Simulation summary

coincidence interface of tetragonal WSi2(110) with Ti-terminated TiN(111), 4:9 coincidence cell, rotation angle 0.2°, TiN strained by 1.2% and 0.4% | r2SCAN (remark: an idealized interface) | shortest Si-N distance across the interface: 3.49 Å | shortest Si-Ti distance across the interface: 2.46 Å | shortest W-N distance across the interface: 3.62 Å | shortest W-Ti distance across the interface: 2.55 Å